amorphous HfO₂ surface bearing 6.7 OH groups per nm², methoxo(methyl)bis(methylcyclopentadienyl)hafnium adsorbed on a full inhibitor layer of acetylacetone (enol) (bound by Hacac + OH* → C5H7O2* + H2O; 3.3 per nm²), 1.19 nm² surface unit cell
functional: ωB97M-V//r²SCAN+rVV10
remark: not checked against measurements; one patch of a glass that a learned potential made
E_ads of the molecule (negative = bound): -0.86 eV

α-Al2O3 (space group R-3c), N on O's site next to a vacancy of O, charge 0, spin 1/2, about C1 symmetry, nucleus: O with 4 Al at 1.86 to 1.99 Å, 1.94 Å from the atom with the most spin, mean of 2 alike
functional: HSE06
¹⁷O HFC principal value Aii (lowest in magnitude): -13.5 MHz
oxygen-17 hyperfine interaction tensor eigenvalue with the middle absolute value: -13.6 MHz
oxygen-17 hyperfine interaction tensor eigenvalue farthest from zero: -26.2 MHz
A_iso^core(¹⁷O): 3.06 MHz

TaN(001)/a-HfO₂/TaN(001) stack with 4.8 extra O atoms per nm², Hf atom (bonded to 6 O at 2.06 to 2.33 Å and 1 N at 2.23 Å; 2.4 Å into the amorphous HfO2 from the electrode's outer plane) in a stack
functional: LAK ΔSCF on r²SCAN geometries
remark: atoms' shifts narrowly missed their lab check; one small model of the interface; the stack has a lower, rebuilt form; the oxide's binding energies are probably too high
shift in Hf 4f core-electron binding energy (CEBE) on going from HfF₄ gas (vacuum-level zero) to the solid (Fermi-level zero): -8.40 eV

amorphous InGaZnO_x (In/Ga/Zn molar ratio 2/1/2), In atom (neighbours O at 2.10, 2.12, 2.15, 2.24 and 2.32 Å; nearest metal Zn at 2.99 Å; 3.68 Å from the defect) at interstitial H (charge 0; as H on metal; nearest metals Zn at 1.7 Å, Zn at 1.8 Å, In at 2.9 Å, In at 3.3 Å and In at 3.5 Å)
functional: r2SCAN
remark: a learned potential made the glass; the structure isn't a minimum in HSE06; this method's Ga and In couplings were 30 to 70% too small in two measured radicals; the isotropic part lacks core polarization; this form is never the stable one in HSE06
A_iso(¹¹⁵In): -40.3 MHz
principal ¹¹⁵In hyperfine coupling constant of least magnitude: -39.5 MHz
second-strongest principal hyperfine coupling to the indium-115 nucleus: -40.3 MHz
A_max(¹¹⁵In) (hyperfine principal value of largest magnitude): -41.1 MHz

clean Cu(111), reaction Ru(EtCp)2 → C14H17Ru* + H* (by C-H scission; Ru(EtCp)2 = bis(ethylcyclopentadienyl)ruthenium) at a full inhibitor layer of acetic acid (bound by AcOH → C2H3O2* + ½ H2; 6.7 per nm²), less one molecule per cell,, 1.48 nm² slab cell, gas phase at 10 Pa
functional: transition-state theory on r²SCAN+rVV10
remark: not checked against measurements; an unconfirmed saddle; the inhibitors move aside, over an unknown barrier; with estimated vibrations
Arrhenius activation energy for reaction from the adsorbed state (250 °C): 1.53 eV
log10 of the pre-exponential factor for the reaction from the adsorbed state in s⁻¹ at 250 °C: 13.9
log10(k/s⁻¹) from the adsorbed state at 250 °C: -0.9
base-10 logarithm of the reverse rate coefficient in s⁻¹ at 250 °C: 8.2
log10 of the reactive uptake coefficient at 250 °C: -13.1

interface between fcc Ir(111) and C40-type VSi₂(0001), from bottom to top, 3:1 cell coincidence, strain no more than 2%, close-packed rows aligned
functional: r2SCAN
remark: this method missed its lab check; an idealized interface
Wad (VSi₂ on Ir): 4.90 J m-2

O-substituted wurtzite Al₀.₆₇Sc₀.₃₃N (anion-site fraction 6.25%) with compensating cation vacancies (cation-site fraction 2.08%), zero pressure, single Al₃₁Sc₁₆N₄₅O₃ SQS realization, lowest switching path found with all atoms free to move independently, 48 f.u.
functional: r²SCAN+rVV10
volume per cation site (TS): 23.19 Å3
axial ratio c/a of the saddle-point configuration: 1.511
computed bandgap (at the transition state): 3.26 eV

gas-phase abstraction WH2Cp2 + NH2 → WHCp2 + NH3
functional: transition-state theory with Eckart tunneling on PW6B95-D3(BJ)//ωB97X-D3(BJ)
remark: not checked against measurements; overstated, as the saddle lies below the reactants; strong spin-orbit coupling is left out
log10 rate constant (cm3 molecule-1 s-1, 100 °C, high-P limit): -11.1
log10 rate constant (cm3 molecule-1 s-1, 200 °C, high-P limit): -11.4
log10 rate constant (cm3 molecule-1 s-1, 300 °C, high-P limit): -11.5
log10 rate constant (cm3 molecule-1 s-1, 400 °C, high-P limit): -11.5

cubic perovskite strontium titanium trioxide, Zr_{Sr} defect
functional: r2SCAN
minimum Zr–O interatomic distance in charge state +2: 2.08 Å
displacement of Zr from the lattice site in charge state +2: 0.71 Å

adsorption structure of SiH₄ on bare, non-hydroxylated β-Si₃N₄(0001), molecularly adsorbed at 0.67 per nm²
functional: RPA@PBEsol//r²SCAN+rVV10
remark: not checked against measurements; the surface is metastable, as it has a lower form; at best metastable, as a reacted form is lower in r2SCAN+rVV10
adsorption energy E_ads (negative = exothermic): -0.76 eV

gaseous SiF2(NHMe), name: difluoro(methylamido)silicon
functional: binary-encounter-Bethe (BEB) theory on Hartree-Fock orbitals with an ωB97M-V threshold
remark: not checked against measurements
maximum total ionisation cross section by electron impact: 9.04 Å²
energy of the electron-impact ionisation cross-section maximum: 90 eV

amorphous SiO₂ surface bearing 4.1 OH groups per nm², reaction O-H* + MoO2Cl2 → O-MoO2Cl* + HCl at a full inhibitor layer of HCOOH (bound by HCOOH + OH* → CHO2* + H2O; 4.1 per nm²), less one molecule per cell,, 1.45 nm² slab cell, gas phase at 10 Pa
functional: transition-state theory on ωB97M-V//r²SCAN+rVV10
remark: not checked against measurements; one patch of a glass that a learned potential made; the slab has a lower form; with estimated vibrations
log10(r_net / s⁻¹) per site at 250 °C, competing reactions neglected: -3.3
log10(r_net / s⁻¹) per site at 400 °C, competing reactions neglected: -2.8
log10(r_net / s⁻¹) per site at 550 °C, competing reactions neglected: -2.4

decomposition of surface-bound NBN to surface-bound BN and nitrogen adatom on Mo(321)
functional: RPBE//rev-vdW-DF2
remark: not checked against measurements
reaction energy with each species adsorbed separately: -0.10 eV

rutile cell of 8 TiO₂ formula units in which tin replaces 1 of the titanium atoms, (110)-oriented film under -2% biaxial strain, space group C2/m
functional: r²SCAN+rVV10
remark: not checked against measurements
effective coordination number (ECN) of tin: 6
maximum tin offset with respect to its site in the ideal structure: 0.00 Å
maximum oxygen offset with respect to its site in the ideal structure: 0.10 Å

ClF3 adsorbed on bare bixbyite In2O3(111), coverage 0.56 per nm², intact
functional: r²SCAN+rVV10
remark: partly dissociated, with a bond stretched by over 18%; at best metastable, as a reacted form is lower in r2SCAN+rVV10
energy cost of deforming the surface to its adsorbed geometry: 0.53 eV
deformation energy of the adsorbate: 1.07 eV
interaction energy (E_int) of the distorted fragments, adsorbate and surface: -3.35 eV
non-local van der Waals contribution to the adsorption energy: -0.25 eV
ΔZPVE upon adsorption: 0.02 eV
largest harmonic wavenumber of the adsorbed species: 598 cm^-1

gallium mononitride, Hᵢ-v_{N} pair, net spin moment: 0 μB for charge +2, 1 μB for charge +1
functional: r²SCAN + one-dimensional multiphonon theory with HSE06 coupling
remark: one charge is never the lowest (negative U); one vibration describes it poorly; such values missed their lab check badly, and real capture can be far faster
hole capture cross-section σp at 300 K via direct multiphonon emission, defect charge q = +1 before capture: 9.8e-20 cm²

InGaZnO₄ (amorphous, low density, 5.24 g/cm³), Zn atom (bonded to 4 O; 3.47 Å from the defect) at interstitial H (charge -1; as H on metal; nearest metals Zn at 1.7 Å, Zn at 1.8 Å, Zn at 3.5 Å, Ga at 3.6 Å and In at 3.7 Å)
functional: HSE06 on r²SCAN geometries
remark: such values missed their lab check; a learned potential made the glass; usually not the lowest form at this charge; includes a lasting rearrangement of the glass; the sign means little, as η is near 1
⁶⁷Zn NQCC (C_Q): 28.4 MHz

indium mononitride (space group P6₃mc), Sb substituting for In at the I2 intrinsic stacking fault on (0001), net charge 0 e
functional: PBEsol on r²SCAN geometries
remark: not checked against measurements; the reference site may not be converged; the charge may not stay on the guest
ΔE_seg (site adjacent to the fault plane, nearest position, negative = segregation favored): -0.018 eV
minimum segregation energy among sites near the fault, negative if attractive: -0.117 eV

gaseous ethoxytrimethylsilane (SiMe3(OEt)), C atom (bonded to 3 H and Si; one of 3 alike), gas phase, single molecule
functional: r²SCAN+rVV10
interatomic distance between bonded C and H atoms: 1.09 Å
interatomic distance between bonded C and Si atoms: 1.87 Å

Sn adatom on suspended graphene with a 5-7 tilt grain boundary (misorientation angle 21.8°), relaxed adsorption geometry
functional: r²SCAN+rVV10
remark: this method missed its lab check
distance from the sheet's mid-plane: 2.45 Å

gas-phase dissociative electron attachment e⁻ + GeMe3Et → GeMe2Et⁻ + CH3
functional: B2GP-PLYP-D3(BJ)//ωB97X-D3(BJ)
remark: not checked against measurements
thermochemical threshold Eth(0 K): 2.20 eV

gas-phase reaction SiCl3(NCO) → SiCl3 + NCO
functional: a collision-limit estimate on r²SCAN-D4//PBE0-D3(BJ)
remark: not checked against measurements
common logarithm of an upper bound on the high-pressure-limit rate constant in s⁻¹ at 200 °C: -33.5
common logarithm of an upper bound on the high-pressure-limit rate constant in s⁻¹ at 300 °C: -24.4
common logarithm of an upper bound on the high-pressure-limit rate constant in s⁻¹ at 400 °C: -18.1

amorphous indium zinc oxide with an atomic In:Zn ratio of 2:1, In atom (neighbours O at 2.08, 2.08, 2.09 and 2.16 Å; nearest metal In at 3.17 Å; 2.12 Å from the defect) at an O vacancy (charge +1; the missing O was bonded to 3 In; nearest metals In at 1.9 Å, In at 2.1 Å, In at 2.2 Å, Zn at 3.5 Å and Zn at 3.6 Å)
functional: r2SCAN
remark: not checked against measurements; a learned potential made the glass; the structure isn't a minimum in HSE06; it may ionize in a larger cell; this method's Ga and In couplings were 30 to 70% too small in two measured radicals; the isotropic part lacks core polarization; this form is never the stable one in HSE06
A_iso(¹¹⁵In): 530 MHz
principal ¹¹⁵In hyperfine coupling constant of least magnitude: 512 MHz
second-strongest principal hyperfine coupling to the indium-115 nucleus: 514 MHz
A_max(¹¹⁵In) (hyperfine principal value of largest magnitude): 563 MHz

O-for-Sn substitution in a freestanding monolayer of SnO
functional: rev-vdW-DF2
preferred charge state when the Fermi level lies at the middle of the band gap: -1 e